Computed values

| formula | case | theory | remark | ΔE_rxn (species adsorbed separately) [eV] |
|---|---|---|---|---|
| decomposition of adsorbed CHCHCCO to adsorbed CHCHC and adsorbed CO on the Rh(100) surface | - | r2SCAN+rVV10//rev-vdW-DF2 | not checked against measurements | -0.66 |
| the reaction Ru(chd)* → Ru(cyclo[CH2CHCHCHCHCH])* + H* on Ru(10-15) precovered with 13.3 O per nm² | 1.35 nm² cell, chd: 1,3-cyclohexadiene | RPBE//rev-vdW-DF2 | this method puts whole depositions too far uphill; the layer rearranges into a higher form than its reference, and a lower one may exist; the search may have missed a lower arrangement of the layer | 0.96 |
| Zr(C₂H₅)Cl₃(ads) → ZrCl₃(ads) + C₂H₅(ads) on Al-terminated ZrAl3-type ZrAl₃(110) | - | rev-vdW-DF2 | this method puts whole depositions too far uphill | 0.44 |
| surface step AlCl₂* + NiCl₂* → AlCl₃* + NiCl* on the aluminum-terminated (101̄1) face of Ni₂Al₃ | - | optB88-vdW//rev-vdW-DF2 | this method puts whole depositions too far uphill | -0.36 |